Calculations on the Co_Ti defect in anatase (titanium dioxide) (net spin 3 μB at charge +2 and 2 μB at charge +1, in a metastable form at charge +1) with DD-r²SCAN (remark: the same atoms are lower as another defect; the spin is unsure; the carrier changes its orbital on the way; such barriers missed their lab check, and real ones can be far lower) yield a Marcus activation energy for electron capture by the defect in charge state +2 of 1.50 eV. With r²SCAN, we obtain for the C_O defect in HZO [#7] (on the O site with 2 Hf + 2 Zr neighbours at a mean 2.19 Å, and after taking an electron on the O site with 2 Hf + 2 Zr neighbours at a mean 2.19 Å, net spin 0 μB at charge +4 and 1 μB at charge +3, in a metastable form at charge +3) (remark: it has rearranged away from the named sites; the carrier changes its orbital on the way; the host also self-traps holes; from an extrapolated curve; such barriers missed their lab check, and real ones can be far lower) a nonradiative hole capture barrier in the Marcus approximation, charge state +3 before capture of 1.13 eV. Calculations on the P_Al defect in aluminum nitride (net spin 0 μB at charge 0 and 1 μB at charge -1) with HISS (remark: one charge is never the lowest (negative U); other motions may carry the capture; the carrier changes its orbital on the way; such barriers missed their lab check, and real ones can be far lower) yield a nonradiative hole capture barrier in the Marcus approximation, charge state -1 before capture of 1.55 eV. With DD-r²SCAN, we obtain for the Sb_Ga defect in monoclinic gallium(III) oxide (on the Ga site with 6 O neighbours at a mean 2.00 Å, net spin 0 μB at charge +2 and 1 μB at charge +1) (remark: one charge is never the lowest (negative U); the host also self-traps holes; from an extrapolated curve; such barriers missed their lab check, and real ones can be far lower) a nonradiative hole capture barrier in the Marcus approximation, charge state +1 before capture of 1.84 eV. With r²SCAN, we obtain for the Ru_i defect in 4H-silicon carbide [#186] (net spin 0 μB at charge +2 and 1 μB at charge +1) (remark: the carrier changes its orbital on the way; such barriers missed their lab check, and real ones can be far lower) a Marcus activation energy for electron capture by the defect in charge state +2 of 0.33 eV, a classical barrier for hole capture at charge state +1 (configuration-coordinate diagram) of 0.82 eV and a nonradiative hole capture barrier in the Marcus approximation, charge state +1 before capture of 1.62 eV. Calculations on Sn on Hf's site next to interstitial H in monoclinic HfO2 [P21/c] (net spin 0 μB at charge -1 and 1 μB at charge -2, in a metastable form at charge -1) with r²SCAN (remark: one charge is never the lowest (negative U); the pair isn't bound at some charges; the host also self-traps holes; from an extrapolated curve; such barriers missed their lab check, and real ones can be far lower) yield a nonradiative hole capture barrier in the Marcus approximation, charge state -2 before capture of 2.11 eV. With r²SCAN, we obtain for the (Zn_Ga + Si_Ga) complex in IGZO [#10] (with its cations ordered, net spin 1 μB at charge +1 and 0 μB at charge 0) (remark: one charge would lose its carrier to a band; from an extrapolated curve; such barriers missed their lab check, and real ones can be far lower) a Marcus activation energy for electron capture by the defect in charge state +1 of 1.46 eV, a classical barrier for hole capture at charge state 0 (configuration-coordinate diagram) of 0.13 eV and a nonradiative hole capture barrier in the Marcus approximation, charge state 0 before capture of 0.13 eV. Calculations on the (V_O + C_O) complex in α-aluminum oxide (net spin 0 μB at charge +2 and 1 μB at charge +1, in a metastable form at charge +1) with DD-r²SCAN (remark: it has rearranged away from the named sites; a lower electronic state was found; the carrier changes its orbital on the way; such barriers missed their lab check, and real ones can be far lower) yield a Marcus activation energy for electron capture by the defect in charge state +2 of 0.94 eV.